Computed values

We ran PBE on Ni3 Sb4 U3 (I-43d, no. 220) and found that its total magnetic moment per atom is 0.60 μB per atom.
We ran HSE06 on CaB2O4 (Pbcn) and found that its total magnetic moment per atom is 0.00 μB per atom.
When Fe6 Ni1 Pd1 (R-3m, no. 166) is calculated with r2SCAN, the total magnetic moment per atom is 2.33 μB per atom.
When Bi1 Pb3 (Pm-3m, no. 221) is calculated with r2SCAN, the total magnetic moment per atom is 0.00 μB per atom.
We ran r2SCAN on B3 Be1 Y2 (P6/mmm, no. 191) and found that its total magnetic moment per atom is 0.00 μB per atom.
We ran r²SCAN+D4 on TaAsF8 (P1) and found that its total magnetic moment per atom is 0.00 μB per atom.
We ran r²SCAN+rVV10 on Ba1 N2 Si1 (Cmce, no. 64) and found that its total magnetic moment per atom is 0.00 μB per atom.
When ε-vanadyl phosphate (Cc, no. 9) is calculated with r2SCAN, the total magnetic moment per atom is 0.00 μB per atom.
We ran r2SCAN on Ge1 Ir1 Lu1 Zn1 (F-43m, no. 216) and found that its total magnetic moment per atom is 0.00 μB per atom.
When C2 Gd1 Re1 (P6₃/mmc, no. 194) is calculated with r2SCAN, the total magnetic moment per atom is 1.74 μB per atom.
We ran r2SCAN on KRhPtSb2 (P4/nmm) and found that its total magnetic moment per atom is 0.00 μB per atom.
We ran r²SCAN+U on Co1 F8 Ge1 Li1 (P-1, no. 2) and found that its total magnetic moment per atom is 0.00 μB per atom.